Calculated properties

* Sr2MnNbO6 [C2/c]: r²SCAN+U d(log moment)/d(log volume) 0.25, bulk modulus (K) 151 GPa